Calculated properties

| formula | space group | system | theory | remark | result |
|---|---|---|---|---|---|
| amorphous In-Ga oxide (In:Ga = 1:5) | - | O atom (bonded to 1 In and 2 Ga; 2.56 Å from the defect) at an O vacancy (charge 0; the missing O was bonded to 1 In and 2 Ga; nearest metals Ga at 1.3 Å, Ga at 1.4 Å, In at 2.6 Å, Ga at 3.3 Å and In at 3.7 Å) | LAK on r²SCAN geometries | such values missed their lab check; a learned potential made the glass | NQCC C_Q for ¹⁷O 5.42 MHz |
| chlorinated α-Al₂O₃(0001) with 5.1 terminal Cl and 5.1 bridging OH per nm² | - | reaction O-H* + TiCl4 → O-TiCl3* + HCl (first ligand exchange), simulation box cross-sectional area: 1.37 nm2 | transition-state theory on rev-vdW-DF2//r²SCAN+rVV10 | r2SCAN+rVV10 missed its lab check on barriers | log10 k for the surface reaction of the adsorbed reactant (k in s⁻¹, 300 °C) -2.7; log10 k for the surface reaction of the adsorbed reactant (k in s⁻¹, 400 °C) -0.3 |
| α-quartz silicon(IV) oxide | - | Naᵢ–C_Si pair, charge 0, spin 1/2, about C1 symmetry, nucleus: Si with 4 O at 1.60 to 1.65 Å, 2.65 Å from the atom with the most spin | HSE06 hybrid DFT | - | Voronoi spin population of the atom 0.004 electrons; integrated s spin density inside the atomic PAW sphere 0.002 electrons; p-projected spin magnetization within the atom's PAW sphere 0.003 electrons; d-projected spin magnetization within the atom's PAW sphere 0.001 electrons |
| β-trisilicon tetranitride | - | Pt_Si, charge -2, atom: N with 2 Si at 1.67 to 1.69 Å and 1 Pt at 2.01 Å, 2.0 Å from the defect | r2SCAN meta-GGA | the ground state's spin is unsure | QTAIM atomic charge of N in the ground state -1.90 e; shift in the QTAIM atomic charge of N from its value in the defect-free crystal 0.41 e |
| N-substituted o-Hf₀.₅Zr₀.₅O₂ (Pca2₁, polar) with N on 3.12% of anion sites and compensating vacancies on 1.56% of O sites | - | (001) film, in-plane biaxial strain -2%, a single quasi-random Hf₁₆Zr₁₆O₆₁N₂ configuration, best (lowest) unconstrained path found for reversing P in 32 f.u. | r²SCAN+rVV10 | - | transition-state cell volume normalised by the number of cation sites 32.75 Å³; computed VBM–CBM gap (at the transition state) 3.47 eV |
| bixbyite In2O3 | Ia-3 | Rh on In's site, on the In site with 6 O neighbours at a mean 2.18 Å, net spin 2 μB at charge +2 and 1 μB at charge +1 | HSE06 hybrid DFT | the carrier changes its orbital on the way; from an extrapolated curve; such barriers missed their lab check, and real ones can be far lower | classical barrier for electron capture at charge state +2 (configuration-coordinate diagram) 0.45 eV |
| amorphous HfO₂ sandwiched between TaN(001) electrodes with 4.8 additional O atoms/nm² | - | N atom (bonded to 6 Ta at 2.17 to 2.30 Å; 3.1 Å from the defect's centre; 2.2 Å into the electrode from the electrode's other outer plane) at an N vacancy (4.4 Å into the electrode from the electrode's outer plane) in a stack | PBEsol ΔSCF on r²SCAN geometries | atoms' shifts narrowly missed their lab check; one small model of the interface; the stack has a lower, rebuilt form | N 1s BE shift vs. the same atom without the defect -0.16 eV; contribution of initial-state effects to the nitrogen 1s XPS shift compared with the same atom without the defect -0.14 eV; final-state relaxation contribution to the N 1s BE shift vs. the same atom with no defect -0.02 eV |
| vacancy-compensated Ag-doped Hf₀.₅Zr₀.₅O₂ in the antipolar Pbca structure, 6.25% Ag on cation sites, 4.69% V_O on O sites | - | zero external stress, random alloy modelled by one Hf₁₅Zr₁₅Ag₂O₆₁ SQS | r²SCAN+rVV10 | - | unit-cell volume per cation site 33.47 Å³ |
| zinc-blende GaAs | F-43m | Be on Ga's site next to a vacancy of As, charge +1, spin 1/2, about Cs symmetry, nucleus: Ga with 3 As at 2.40 to 2.41 Å, 4.22 Å from the atom with the most spin, mean of 2 alike | HSE06 hybrid DFT | this charge is never the stable one; the isotropic part lacks core polarization | principal value of A(⁶⁹Ga) closest to zero 5.86 MHz; intermediate-magnitude principal value of the ⁶⁹Ga hyperfine tensor 6.16 MHz; ⁶⁹Ga principal hyperfine coupling constant (largest in magnitude) 48.1 MHz |
| MnCl2(10-14) | - | reaction Mn* + 2 Cl* + 2 HCOOH(g) → Mn vacancy + Mn(HCOO)2(g) + 2 HCl(g) at a top Mn atom (originally bonded to 5 Cl), 1.58 nm² cell | RPBE//r²SCAN+rVV10 | r2SCAN+rVV10 missed its lab check on which materials etch | energy change of the overall reaction per etched atom 1.70 eV |
| amorphous indium gallium zinc oxide with an atomic ratio of In:Ga:Zn = 1:1:2 | - | Zn atom (bonded to 4 O at 1.91 to 2.27 Å), pristine, quenched model 7 | HSE06 on r²SCAN geometries | such values missed their lab check; a learned potential made the glass | C_Q(⁶⁷Zn) -29.0 MHz |
| initially bare CoSi2(111), ending in a Si-Co-Si trilayer, after adsorbing 12.8 Cl per nm² | - | removal of one surface atom as CoCl3(g), 1.10 nm² cell | RPBE//r²SCAN+rVV10 | not checked against measurements; a rebuilt layer, which a real surface needn't reach; an upper bound | E_removal (easiest site found, any ligands from the surface) 3.12 eV |
| interstitial H near the interface of SiO2 on relaxed Si0.25Ge0.75(001) | - | 1.0 Å into the amorphous SiO2 from interface 2, bonded to 1 Ge + 1 Si at charge +1, bonded to 1 Si at charge -1, Fermi level at the VBM of Si0.25Ge0.75, against H2 molecules | HISS | one site in one model; its depth differs with its charge; not checked against measurements | formation energy (q = -1) 2.26 eV |
| free-standing Hf₀.₅Zr₀.₅O₂ slab (parent phase: polar orthorhombic Pca21, orientation: (001), cation layers: 3) | - | c as the polar axis, Hf and Zr alternating plane by plane, 1 by 2 supercell of area 53 Å² with 1 O²⁻ shifted to its positive face from its negative face | PBEsol on r²SCAN+rVV10 geometries | not checked against measurements | E(parent bulk) − E(monoclinic P21/c bulk) 55.8 meV per cation |
| bare HfO₂(-111) in the monoclinic phase | - | reaction Si2H6 → SiH3* + SiH3* (dissociative adsorption), simulation box cross-sectional area: 1.31 nm2 | rev-vdW-DF2//r²SCAN+rVV10 | not checked against measurements | energy of adsorption of the unreacted species (exothermic taken as negative) -0.84 eV; reaction energy ΔE_r with respect to the isolated reactants -1.25 eV |
| nickel disilicide | Fm-3m, no. 225 | neutral V_Si, Si chemical potential set to that of the pure element | RPBE on rescaled r²SCAN geometries | not checked against measurements | defect formation enthalpy ΔH_f 0.68 eV |
| hafnon (hafnium(IV) silicate) | - | Y_Hf–La_Hf pair, charge 0, spin 1, about C1 symmetry, nucleus: Si with 4 O at 1.60 to 1.62 Å, 6.25 Å from the atom with the most spin | r²SCAN on HSE06 geometries | the defect's images may have set the spin's place | Voronoi spin population of the atom -0.015 electrons |
| monoclinic zirconium(IV) oxide | P2₁/c, no. 14 | Ti_Zr–Mg_Zr pair, charge -1, spin 1/2, about C1 symmetry, nucleus: O with 3 Zr at 2.06 to 2.22 Å, 2.62 Å from the atom with the most spin | r²SCAN on HSE06 geometries | this charge is never the stable one; in a test radical the isotropic part was over 25% off the all-electron value | isotropic part of the ¹⁷O hyperfine tensor -19.2 MHz; anisotropic part b of the ¹⁷O hyperfine interaction (A∥ = a_iso + 2b) -14.4 MHz |
| gas-phase abstraction Ru(CH3)Cp(CO)2 + NH2 → Ru(CH2)Cp(CO)2 + NH3 | - | - | ωB97M-V//ωB97X-D3(BJ) | this method missed its lab check on activation energies | H(TS) − H(separated reactants) at 298 K on the doublet (S = 1/2) surface 17.7 kJ/mol |
| aluminum-doped cubic ZnS (space group F-43m), 1.56% Zn-site substitution, 4.0×10²⁰ cm⁻³ | - | periodic dopants in charge state q = 0, undoped lattice parameters from r2SCAN, w/o SOC | LAK on r²SCAN geometries | not checked against measurements | Fermi level relative to the conduction band minimum 0.673 eV |
| Si0.5Ge0.5(100)-(2×1), with one Cl on each dimer atom | - | etch step (*Ge)(*Si)GeCl2 + Cl(g) → (*Ge)GeCl3 + *Si• (Cl• breaking the Ge-Si back bond, from the Ge side; once the site has reacted with 1 Cl2), at a site where one Ge atom starts bonded to Cl at 2.18, Cl at 2.27, Si at 2.44, Ge at 2.53 Å, 1.22 nm² cell | transition-state theory on r²SCAN+rVV10 | this method missed its lab check on barriers; includes the strain of a crowded layer; one random arrangement of the alloy; semilocal DFT tends to lower or remove radicals' barriers; the path was followed in a higher electronic state; the saddle may be that of another motion | log10 k (k in s⁻¹) at 25 °C, starting from the adsorbed state 7.0; log10 k (k in s⁻¹) at 250 °C, starting from the adsorbed state 9.3; log10 k (k in s⁻¹) at 600 °C, starting from the adsorbed state 10.5 |
| gallium zinc oxide (amorphous, 5 Ga per 1 Zn) | - | Ga atom (bonded to 5 O at 1.87 to 2.18 Å), pristine, quenched model 4 | HSE06 on r²SCAN geometries | such values missed their lab check; a learned potential made the glass | ⁷¹Ga quadrupolar coupling constant C_Q 22.7 MHz |
| gas-phase ion-pair formation e⁻ + VCpF → VCp⁺ + F⁻ + e⁻ | - | - | CCSD(T)//ωB97X-D3(BJ) | not checked against measurements | thermochemical threshold at 0 K 9.05 eV |
| Pca2₁ HfO₂ with Sc on 3.12% and V on 3.12% of the cation sites | - | zero external stress, random alloy modelled by one Hf₃₀ScVO₆₄ SQS | DFT (PBEsol) | not checked against measurements | mean optical dielectric constant 5.29 |
| substitutional Cl at the O site in a-InGaZnO with In:Ga:Zn = 1:3:6 | - | O site, original bond lengths 1.84 Å (Ga) and 1.99, 2.01, 2.07 Å (Zn) | HSE06 hybrid DFT | a learned potential made the glass; not checked against measurements; one site in one model | Fermi level, counted upwards from the conduction band minimum, at which the ion takes two electrons and parts into a neutral O vacancy and a distant ion (charge +1) 0.27 eV |
| isolated calcium adatom on an unsupported 2H-WS₂ monolayer | - | - | rev-vdW-DF2 | depends on the cell's size; not checked against measurements | E^f[D^0] with fcc Ca as the Ca reservoir 0.75 eV |
| cobalt monoaluminide | Pm-3m, no. 221 | Pᵢ, PH₃/H₂ atmosphere at 1 bar per gas, in the absence of compound formation | PBEsol on rescaled r²SCAN geometries | not checked against measurements; run without spin, though r2SCAN would give the crystal moments; the small cell strains the interstitial, raising its energy | log₁₀ c_eq (dissolved P atoms per host atom, T = 100 °C) -70.9; log₁₀ c_eq (dissolved P atoms per host atom, T = 400 °C) -38.8; log₁₀ c_eq (dissolved P atoms per host atom, T = 800 °C) -23.7 |
| amorphous indium gallium zinc oxide with an atomic ratio of In:Ga:Zn = 2:1:3 | - | Zn atom (bonded to 5 O; to 4 O without the defect; 2.56 Å from the defect) at interstitial H (charge -1; as a hydroxyl; nearest metals Ga at 2.3 Å, Zn at 2.6 Å, Ga at 2.6 Å, In at 2.8 Å and In at 2.8 Å) | r2SCAN meta-GGA | such values missed their lab check; a learned potential made the glass; metals trap two of the electrons, and in HSE06 such forms are almost never as stable as charge +1; includes a lasting rearrangement of the glass | C_Q(⁶⁷Zn) 15.8 MHz; EFG tensor asymmetry 0.43 |
| gas-phase dissociation BMe2(NiPr2) → BMe(NiPr2) + CH3 | - | - | ωB97M-V//ωB97X-D3(BJ) | not checked against measurements | bond dissociation energy at 0 K 4.31 eV |
| reaction Ir(Me-amd)(CO)* → Ir(Me-amd)* + CO* on Si-terminated IrSi(011) (axes b < a < c) precovered with 15.3 Si per nm² | - | 1.57 nm² cell, Me-amd: N,N'-dimethylacetamidinate | r²SCAN+rVV10//rev-vdW-DF2 | the same calculation in rev-vdW-DF2 missed its lab check on clean surfaces' barriers; the surface itself rearranges; the layer rearranges into a higher form than its reference, and a lower one may exist; the layer is metastable | E_a of the reverse step, with the products adsorbed apart as the reference 1.32 eV |
| the aqueous cleavage of the Si-O bond of SiF3-OAl(OH)3⁻ (a cluster model of a silicate of Al) by water (helped by H3PO4) | - | 3 further explicit waters, etchant at 1 mol/L, associative path | ωB97M-V/SMD//B3LYP-D4 | this method missed its lab check; includes the metal's uptake of water; the metal may hold too few waters; forms with a further bridge, which can be much lower, were left out | ΔE_elec of the reactant complex vs. separated reactants -73.2 kJ/mol; electronic energy of the first transition structure (Si–O formation accompanied by H transfer) measured from the reactants at infinite separation -56.0 kJ/mol; first-intermediate (adduct) electronic energy relative to the free reactants -101.1 kJ/mol; electronic energy of the transition state involving 2 hydrogen transfers (TS2) referenced to the infinitely separated reactants -80.8 kJ/mol; INT2 (adduct) electronic energy relative to infinitely separated reactants -81.2 kJ/mol; electronic energy at the third saddle point (forming Si···O bond) with the separated reactants taken as zero -53.9 kJ/mol |
| titanium monosilicide | Pnma, no. 62 | Ta dissolved, element-rich limits at μ_i = μ_i(pure element) or where a vacancy formation energy reaches zero, other compounds neglected | optB86b-vdW on r²SCAN geometries | not checked against measurements | Q_int (equilibrium, Ti-rich, from the most stable site) 6.47 eV; Q_int (equilibrium, Si-rich, from the most stable site) 8.02 eV |